{"formula": "Ni₃(Se₂O₇)(SeO₄)₂", "sg": "C2/m", "xc": "r²SCAN+U+rVV10", "net magnetic moment μ [μ_B/atom]": 0.00}